r2SCAN-D4//ωB97X-D3(BJ) predicts that the gas-phase ion-pair formation e⁻ + SiEtCl3 → SiEtCl2⁺ + Cl⁻ + e⁻ (remark: not checked against measurements) has a reaction threshold energy from thermochemistry at 0 K of 8.35 eV. vdW-DF2 predicts that butanal adsorbed on Ru(0001), with a quarter layer of O in hcp hollows (2×2) (0.99 intact molecules per nm²) has a shortest interfacial C-Ru bond, adsorbate C to substrate Ru of 2.23 Å. r2SCAN with semicore states predicts that an O atom (bonded to 4 In at 2.08 to 2.48 Å) in a-In–Ga–Zn–O with cation ratio In:Ga:Zn = 10:1:1 (pristine structure from quench run 3) (remark: such values missed their lab check; a learned potential made the glass) has a ¹⁷O QCC (C_Q) of -3.06 MHz. HSE06 gives wurtzite GaN alloyed with Sr and Ti at 12.5% and 12.5% of the cation sites, respectively (0 GPa, Ga36Sr6Ti6N48 quasirandom supercell, single configuration) (remark: not checked against measurements) a thickness-mode electromechanical coupling coefficient kt² of 2.2 %. PBEsol ΔSCF on r2SCAN+rVV10 geometries gives an O atom (bonded to C, and to Hf of the surface; accepting an H bond from O) of intact adsorbed hexafluoroacetylacetone (enol) on amorphous HfO2 with 6.7 OH groups/nm² (surface coverage 0.84 nm⁻²) (remark: its lab check passed, but had no case like this; one small patch, and a learned potential made the glass; at best metastable, as a reacted form is lower; a bond of the surface opens) a binding energy Eb of the oxygen 1s level with respect to the vacuum level of the surface without adsorbates (calibrated to one measured line) of 536.65 eV and an O 1s CLS relative to the substrate component of 2.14 eV. B2GP-PLYP-D3(BJ)//ωB97X-D3(BJ) gives gaseous WI2 (name: tungsten diiodide) (remark: not checked against measurements; probably a little low, as the bonds to iodine come out too short) an EA_vert of 1.81 eV and a vertical detachment energy of the anion of 2.24 eV. HSE06 on r2SCAN geometries gives an O atom (bonded to 1 In, 1 Ga and 1 Zn; 3.65 Å from the defect) at an O vacancy (charge 0; the missing O was bonded to 1 In, 1 Ga and 2 Zn; nearest metals Ga at 1.7 Å, Zn at 1.8 Å, Zn at 2.3 Å, In at 2.4 Å and Zn at 3.2 Å) in amorphous InGaZnO4 (remark: such values missed their lab check; a learned potential made the glass; the sign means little, as η is near 1) a ¹⁷O QCC (C_Q) of 4.80 MHz. PBE0-D3(BJ)//ωB97X-D3(BJ) predicts that the gas-phase dissociative electron attachment e⁻ + BBr3(NCMe) → BBr3⁻ + MeCN (NCMe: acetonitrile) (remark: not checked against measurements) has a reaction threshold energy from thermochemistry at 0 K of -0.41 eV. r2SCAN ΔSCF on r2SCAN+rVV10 geometries gives a surface Co atom (bonded to 9 Co, and to C and Pt of the adsorbate; 0.2 Å above the adsorbate-free surface's top heavy atom; one of 2 alike) beside reacted Pt(MeCp)Me3 (split into C7H10Pt (on Co) and 2 × CH3 (on Co)) on pristine cobalt (0001) substrate (surface coverage 1.19 nm⁻²) (remark: its lab check passed, but had no case like this; its calibration, in a metal, may not carry over; other products may be lower; about the mean of a spin-split line) a Co 2p3/2 core-level binding energy (CLBE, Fermi-level reference, aligned to one measured peak) of 778.28 eV. LAK on r2SCAN geometries predicts that an O atom (bonded to 2 In and 1 Ga; 2.36 Å from the defect) at interstitial H (charge +1; as a hydroxyl; nearest metals Zn at 2.4 Å, Ga at 2.5 Å, In at 2.7 Å, Zn at 2.8 Å and Ga at 3.1 Å) in a-In–Ga–Zn–O with cation ratio In:Ga:Zn = 2:1:1 (remark: such values missed their lab check; a learned potential made the glass) has a ¹⁷O QCC (C_Q) of 4.87 MHz. r²SCAN gives an O atom (bonded to 2 Ga and 2 Zn; 2.87 Å from the defect) at interstitial H (charge -1; as H on metal; nearest metals Ga at 1.6 Å, Ga at 2.9 Å, Ga at 3.1 Å, In at 3.2 Å and In at 3.2 Å) in a-In–Ga–Zn–O with cation ratio In:Ga:Zn = 1:4:1 (remark: not checked against measurements; a learned potential made the glass; usually not the lowest form at this charge; includes a lasting rearrangement of the glass; without the cell's charged background, about 0.2 eV higher per unit of positive charge; with the core hole its sign may differ) an O 1s BE shift (initial state only) vs. mean O BE of the defect-free film of 0.38 eV and a change in the atom's initial-state O 1s binding energy on introducing the defect of 0.08 eV. ωB97X-D3(BJ) gives the reactant complex of the gas-phase protolysis MoO2Br2 + CH3CH(CH3)OH → MoO2(CH3CH(CH3)O)Br + HBr (singlet) an entropy change from the isolated reactants at 298 K and 1 bar of -171.3 J/(mol K) and a Hirshfeld partial charge summed over the first reactant's atoms of -0.16 e. transition-state theory on PBE0-D3(BJ) predicts that the gas-phase reaction SiH2Br2 + HF → SiHFBr2 + H2 (remark: not checked against measurements; the barrier from the reactants' complex may be much higher) has a log10 of the rate per molecule in s⁻¹ at a co-reactant partial pressure of 100 Pa and 200 °C of -10.0, a log10 of the rate per molecule in s⁻¹ at a co-reactant partial pressure of 100 Pa and 300 °C of -7.7 and a log10 of the rate per molecule in s⁻¹ at a co-reactant partial pressure of 100 Pa and 400 °C of -6.1. r2SCAN on r2SCAN+rVV10 geometries predicts that an F atom (in F4S, which has no bond to the surface; bonded to S; one of 2 alike) of reacted SF6 (split into F4S (with no bond to the surface) and 2 × F (on Si)) on Si(100)-2×1 surface saturated with H–Si–Si–OH dimers, all oriented the same way within a row (surface coverage 0.85 nm⁻²) (remark: other products may be lower; less sure, as electrons probably drifted into a level that the hole pulls down) has a Bader atomic charge q(F) in the core-hole final state, hole charge counted of 0.05 e and an adsorbate's uptake of Bader electrons in response to core ionisation (overstates the charge transfer) of 0.29. ωB97X-D3(BJ) gives gaseous ZrCl3(NC4H8)⁻ (doublet, anion of: trichloro(pyrrolidino)zirconium) a ∠(Cl–Zr–N)_max of 128 deg. ωB97M-V//PBE0-D3(BJ) predicts that the gas-phase reaction Zr(nBu)(NMe2)3 → ZrH(NMe2)3 + C4H8 (C4H8: 1-butene) (remark: not checked against measurements) has a ΔH‡_298K for a single step of 125.1 kJ/mol, an activation Gibbs energy ΔG‡ at 298 K and 1 bar for a single step of 129 kJ/mol, an activation Gibbs energy ΔG‡ at 500 K and 1 bar for a single step of 131 kJ/mol and an activation Gibbs energy ΔG‡ at 700 K and 1 bar for a single step of 133 kJ/mol. ωB97M-V//ωB97X-D3(BJ) gives the gas-phase dissociation BMe2(SiCl3)⁻ → BMe2⁻ + SiCl3 (remark: not checked against measurements) a D(0 K) of 4.84 eV. r2SCAN-D4/SMD//B3LYP-D4 predicts that the silicon nitride wet-etch step in which aqueous HF with HCl breaks the Si-N bond of the model cluster Si(OH)3-N(SiH3)2 (microsolvated by 3 additional H2O, c(preassociated etchant) = 1 mol/L, associative path) (remark: this method missed its lab check; the change with temperature is unreliable; ωB97M-V's Si-N barriers are far below those from measured etch rates) has a log10 of the per-bond transition state theory rate in s⁻¹ at 80 °C with 1 M preformed etchant complex of 3.3. r²SCAN predicts that the tungsten interstitial in wurtzite gallium mononitride in P63mc (total spin moment of 0 μB in the +4 charge state and 1 μB in the +3 charge state, with a metastable structure in the +3 charge state) (remark: this method missed its lab check) has a charge-state transition level (4+/3+) referenced to the VBM of 0.81 eV and a charge-state transition level (4+/3+) under the CBM of 1.55 eV. ωB97M-V//ωB97X-D3(BJ) gives the gas-phase ion-pair formation e⁻ + Si(OH)(OtBu)3 → Si(OtBu)3⁺ + OH⁻ + e⁻ (remark: not checked against measurements) a reaction threshold energy from thermochemistry at 0 K of 9.52 eV. RPBE gives a single Ru adatom on Ta(110) with Au in a quarter of its top layer (remark: not checked against measurements; the added element's arrangement is assumed) a lowest hopping diffusion barrier of 1.221 eV and an exchange-mechanism migration barrier of the adatom at the surface of 0.594 eV. r²SCAN gives cleavage on the (111) plane of CeO2 in Fm-3m (fluorite-type structure, cut between atomic planes 1.57 Å apart, with O outermost on both sides) (remark: on a k-mesh that may miss the band edges) a calculated bandgap after rigid cleavage with the two halves far apart of 2.11 eV. ωB97M-V/C-PCM//B3LYP-D4 predicts that the aqueous oxidation of the Si-H bond of Si-H on the dimer of a nine-atom cage cut from Si(100) and capped with H (a cluster model of silicon) by HO2⁻ (reactants plus 3 explicit H2O, etchant conc. 1 M, multistep oxidative route) (remark: this method missed its lab check; the change with temperature is unreliable; probably too high, as this functional overestimates saddles with a long O-O bond) has a log10 of the pseudo-first-order Eyring rate constant per bond in s⁻¹ at 80 °C and 1 mol/L etchant of -1.2. RPBE//rev-vdW-DF2 predicts that the reaction cyclo[C(CH2CH3)(SiCl2)CHCHCHCH]* → (EtCp)* + SiCl2* on Si-terminated NiSi2(111) has an activation energy from the adsorbed reactant of 1.45 eV.